| Formula | Space group | Functional | Lightness (L*) | a* | Colour coordinate b* | C*_ab |
|---|---|---|---|---|---|---|
| Ag2Au5Al | Pbam, #55 | DFT (r2SCAN) | 88 | -1 | 10 | 10 |
| LuZrSb | I4/mmm, #139 | DFT (r2SCAN) | 71 | -1 | 0.00 | 1 |